DFT results

NiAuCuIn (P42/mmc) by mBEEF → N(E) within ~0.4 eV of E_F 0.394 states/eV per atom
Co4Ag2AlSn (P4/mmm), superlattice with a 2 + 2 repeat by PBEsol → formation energy 0.12 eV atom⁻¹
SnPbO2 (P4mm), superlattice with a 1 + 1 repeat by HSE12s → theoretical E_gap 0.99 eV
PbCu2O3 (Pmmn) by LAK → N(E) within ~0.4 eV of E_F 0.320 states/eV per atom
Y2CrFeIn (Pmmm), superlattice with a 1 + 1 repeat by PBEsol → average volume per atom 20.5 Å^3/atom
Sr2Fe2As2N (C2/m) by PBEsol → length of lattice vector a 10.92 Å, b 3.892 Å, lattice parameter c 7.056 Å, theoretical density 6.024 g/cc, nearest-neighbor distance averaged over all atoms 2.181 Å, lattice angle β of the conventional cell 124.0 degrees
Cu3Ni3Li2 (R-3m), 1 + 1 superlattice by MACE-MPA-0 (machine-learned potential) → bulk modulus K 111 GPa
Sc6HfZr (Pm), 1 + 1 superlattice by PET-OMAD-S (machine-learned potential) → Debye temperature Θ_D from the average sound velocity 284.8 K
BaSrAt4 (P-3m1), superlattice with a 1 + 1 repeat by DD-r2SCANH → theoretical E_gap 4.79 eV
AgAlGaS3Br (Cm), superlattice with a 1 + 1 repeat by AM05 → theoretical E_gap 1.65 eV
Sr3MgSe2S2 (P4mm), 4 + 4 superlattice by SCAN+rVV10 → directionally averaged hole effective mass (harmonic mean) 0.592 m₀
TaNbRu2Co2Al2 (P-4m2), superlattice with a 1 + 1 repeat by PBEsol → total magnetic moment per atom 0.24 Bohr magnetons per atom
Mo2AsP (Pmm2), superlattice with a 2 + 2 repeat by r2SCAN → N(E) within ~0.4 eV of E_F 0.426 states/eV per atom
In3P2As (I-4m2) by TASK → directionally averaged hole effective mass (harmonic mean) 0.175 m₀
AlGaTe3 (Imm2), superlattice with a 1 + 1 repeat by r2SCAN → average volume per atom 35.8 Å^3/atom
NbS2H (R3m) by rVV10 → elastic stiffness c44 12.39 GPa, Poisson's ratio (Hill) 0.257
NaAgCu2Zr2S6 (C2/m), superlattice with a 2 + 2 repeat by r2SCAN (remark: doubtful) → electron effective mass 0.65 m₀
NbAl (I41/amd) by r2SCAN → N(E) within ~0.4 eV of E_F 0.338 states/eV per atom
L12 Ni3Ge by PBEsol+DMFT → theoretical E_gap 0.00 eV
LaAg2In2 (I4/mmm) by TM → N(E) within ~0.4 eV of E_F 0.616 states/eV per atom
MnCu4ZnIn2 (P4/mmm) by r2SCAN → total magnetic moment per atom 0.49 Bohr magnetons per atom
MgZnPd6Cu4 (P-3m1), superlattice with a 1 + 1 repeat by PBEsol → formation energy -0.34 eV atom⁻¹
CoPt2 (I4/mmm) by PET-OMat-S (machine-learned potential) → formation energy -0.11 eV atom⁻¹
W4RuRhAg2 (P4/mmm), 1 + 1 superlattice by r2SCAN → theoretical E_gap 0.00 eV
MgAgHf2Zr2Pd2 (P4mm), superlattice with a 2 + 2 repeat by r2SCAN → formation energy -0.41 eV atom⁻¹
ZnSnO3, 2D sheet by r2SCAN+D3(BJ) (remark: doubtful) → work function 5.42 eV
Sr4CaCdN2Bi2 (P4/mmm), superlattice with a 1 + 1 repeat by PBEsol → formation energy -0.83 eV atom⁻¹
CrFeGe2 (Fm-3m) by MS-PBEl (remark: doubtful) → total magnetic moment per atom 0.52 Bohr magnetons per atom
ScTiRuCo (P4mm) by r2SCAN → N(E) within ~0.4 eV of E_F 0.390 states/eV per atom, near-E_F spin polarization 30.41 %, highest spin magnetic moment among all atomic sites 1.184 μB
CsKTlGaPb2 (Pmm2), 1 + 1 superlattice by r2SCAN → theoretical density 6.293 g/cc, nearest-neighbor distance averaged over all atoms 3.277 Å, length of lattice vector a 4.932 Å, b 4.984 Å, lattice parameter c 9.238 Å, average bond length from Ga to its 4 closest atoms 3.077 Å
FeCoRuGe (F-43m), superlattice with a 1 + 1 repeat by PET-OMat-S (machine-learned potential) → Debye temperature Θ_D from the average sound velocity 356.4 K
LiNbO3-type ZnGeO3 (R3c) by HSE06 → median energy of optical transitions 11.84 eV